Simulation summary

Formula, System, Theory, Remark, Result
a-HfO2 with a surface OH coverage of 6.7 per nm², "reaction O-[C3H9Si]* + Hf(OiPr)4 → O-Hf(OiPr)3* + [C3H9Si]OiPr (Hf(OiPr)4 = tetraisopropoxohafnium) at a full inhibitor layer of (dimethylamino)trimethylsilane (bound by SiMe3(NMe2) + H* → SiC3H9* + C2H7N; 2.5 per nm²), less one molecule per cell,, A = 1.19 nm², P = 10 Pa", transition-state theory on ωB97M-V//r²SCAN+rVV10, not checked against measurements; an upper limit; one patch of a glass that a learned potential made; with estimated vibrations, common logarithm of k_des in s⁻¹ for the volatile product at 250 °C 10.9; log10 of the reaction probability per surface collision at 250 °C 0.0
bare tungsten(110), "reaction Ru(EtCp)2 → C14H17Ru* + H* (by C-H scission; Ru(EtCp)2 = bis(ethylcyclopentadienyl)ruthenium) at a full inhibitor layer of aniline (bound by aniline → C6H6N* + ½ H2; 2.7 per nm²), A = 1.48 nm², P = 10 Pa", transition-state theory on r²SCAN+rVV10, "not checked against measurements; assumes that the H is carried off; the inhibitors move aside, over an unknown barrier; with estimated vibrations", "log10 of the net rate per site in s⁻¹ at 150 °C, ignoring competing reactions -3.5; log10 of the net rate per site in s⁻¹ at 250 °C, ignoring competing reactions -3.2; log10 of the net rate per site in s⁻¹ at 350 °C, ignoring competing reactions -2.9"
a-SiO2 with a surface OH coverage of 4.1 per nm², "dicarbonyl(methylcyclopentadienyl)(nitrosyl)molybdenum adsorbed on a full inhibitor layer of acetic acid (bound by AcOH + OH* → C2H3O2* + H2O; 3.4 per nm²), in-plane cell area 1.45 nm²", transition-state theory on HSE06-D3(BJ)//r²SCAN+rVV10, not checked against measurements; one patch of a glass that a learned potential made; the slab has a lower form; with estimated vibrations, Arrhenius Ea for molecular desorption at 250 °C 0.65 eV; log10 of the first-order rate constant for molecular desorption in s⁻¹ at 150 °C 10.1; log10 of the first-order rate constant for molecular desorption in s⁻¹ at 250 °C 11.6; log10 of the first-order rate constant for molecular desorption in s⁻¹ at 350 °C 12.6
clean TiN (100) facet, "Mo(CO)6 adsorbed on a full inhibitor layer of trimethoxy(propyl)silane (bound by Si(nPr)(OMe)3 → SiC5H13O2* + CH3O*; 1.7 per nm²), less one molecule per cell,, in-plane cell area 1.78 nm²", r²SCAN+rVV10, "not checked against measurements; the adsorbed precursor has a lower state, perhaps behind a barrier", molecular adsorption energy (negative if bound) -1.14 eV
bare ruthenium(0001), "reaction C3H8ClSi* + H2O → SiMe3Cl + OH* at a full inhibitor layer of chlorotrimethylsilane (bound by SiMe3Cl → SiC3H8Cl* + ½ H2; 2.5 per nm²), in-plane cell area 1.57 nm²", RPBE//r²SCAN+rVV10, r2SCAN+rVV10 missed its lab check on layers' densities and losses; other bonds change too; some of the layer's molecules broke further as it was packed, "reaction energy before product desorption, relative to the separated reactants -0.49 eV; ΔE_rxn (separated reactants → separated products) -1.15 eV; product desorption energy -0.66 eV"